Computed values

1. Ti2TaMo3 [Cmmm], +2% biaxial strain in the (001) plane, other dimensions held: DFT (PBEsol) density of states within about 0.2 eV of the Fermi level 1.095 states/eV per atom, energy relative to the unstrained cell 15.97 meV/atom, mean in-plane stress, positive in tension 8.222 GPa
2. SrNaIn2 [Fm-3m], uniaxial strain ∥ [110]: -2.4%: r2SCAN meta-GGA density of states within about 0.2 eV of the Fermi level 0.443 states/eV per atom, mean Fermi velocity 8.686 10⁵ m/s, energy relative to the unstrained cell 1.913 meV/atom, uniaxial stress, positive in tension -0.718 GPa
3. MnCuZnAl [P4mm], at a pressure of 8 GPa: WC density of states within about 0.2 eV of the Fermi level 0.431 states/eV per atom, mean Fermi velocity 4.339 10⁵ m/s, spin polarisation near the Fermi level -27.41 %, largest spin moment on one atom 2.312 μB
4. Cu2NiAl [Fm-3m]: DFT (PBEsol) density of states within about 0.2 eV of the Fermi level 0.407 states/eV per atom, mean Fermi velocity 7.978 10⁵ m/s
5. SnZrTe4, 2D slab, +2% equibiaxial in-plane strain: PBE+rVV10L density of states within about 0.2 eV of the Fermi level 0.377 states/eV per atom
6. ordered Ge0.5SiSn0.5C [Imm2], +0.75% (010) biaxial strain: TPSS density of states within about 0.2 eV of the Fermi level 0.251 states/eV per atom
7. Bi [Im-3m]: DFT (PBE) density of states within about 0.2 eV of the Fermi level 0.677 states/eV per atom, mean Fermi velocity 13.17 10⁵ m/s
8. LaAu [Cmcm], +6.75% shear strain between [100] and [001]: DFT (PBE) density of states within about 0.2 eV of the Fermi level 0.762 states/eV per atom, mean Fermi velocity 4.306 10⁵ m/s